compound & symmetry & case & functional & remark & result \\
\hline
Ba$_{2}$GaIn$_{3}$O$_{8}$ & #166 & - & MACE-MPA-0 (machine-learned potential) & - & formation energy -2.01 eV per atom \\
Al$_{4}$Ba$_{2}$CuGa$_{3}$ & #21 & - & DFT (r2SCAN) & - & lattice constant a 6.340 Å; lattice constant b 6.350 Å; lattice constant c 10.99 Å \\
Ti2CuAl4 & R3m & (11-20) surface, 4.2 Å film & DFT (r2SCAN) & doubtful: the cells may differ in a second way, such as a distortion that only some of them made, so their differences needn't come from the stated change & work function 4.07 eV \\
Au$_{2}$InTh & - & (110)-cut slab, t ≈ 12 Å, outermost Au atoms replaced with Hg & HSEsol & - & theoretical band gap 0.00 eV \\
ordered Mg$_{0.5}$Zn$_{0.5}$Te & #33 & - & PET-OMat-S+D3(BJ) (machine-learned potential) & - & formation energy -0.58 eV per atom \\
O$_{8}$Si$_{3}$W & #71 & - & PET-OMAD-S (machine-learned potential) & - & bulk modulus 276 GPa \\
CuGa$_{4}$Pt(101) surface & #123 & 10.1 Å thin film & hybrid DFT (HSE06) & - & theoretical band gap 0.00 eV \\
Ru$_{6}$SbTi$_{5}$ & #71 & - & SevenNet-l3i5 (machine-learned potential) & - & bulk modulus 242 GPa \\
FeGaSe$_{8}$V$_{3}$ & #160 & neutral vanadium vacancy (Vac$_\text{V}$), periodic cell with 26 atoms & hybrid DFT (HSE06) & doubtful: the cells may differ in a second way, such as a distortion that only some of them made, so their differences needn't come from the stated change & net spin moment of the cell 11 μB; largest spin moment on one atom 3.144 μB \\
Ag$_{4}$In(10$\bar{1}$1) surface & #166 & 7.7 Å thin film & HSEsol & - & density of states within about 0.2 eV of the Fermi level 0.301 states/eV per atom \\
Ir$_{4}$Ni$_{5}$ & #139 & - & DFT-PBEsol & - & bulk modulus 296 GPa \\
LaPdHg & P-62m & (10-10) surface, 20.0 Å film & SCAN+rVV10 & - & density of states within about 0.2 eV of the Fermi level 0.707 states/eV per atom \\
HgNaPbSb & #216 & substitutional Bi impurity at the Pb site (Bi$_\text{Pb}$), 12.5% Bi doping & DFT (LDA) & - & theoretical gap between filled and empty levels 0.000 eV \\
CHf$_{4}$N$_{4}$Ti & #87 & neutral N vacancy (V$_\text{N}$), 30-atom host supercell, chemical potentials taken from the elemental phases & r²SCAN+SOC & doubtful: it includes the strain energy of another functional's geometry & formation energy 3.55 eV \\
NiPtTiZn & #119 & - & DFT-PBEsol & - & volume 13.3 Å³ per atom \\
GeK$_{2}$MgSe$_{4}$(001) surface & #121 & 10.0 Å thin film & DFT-PBEsol & - & theoretical smallest direct gap 0.577 eV \\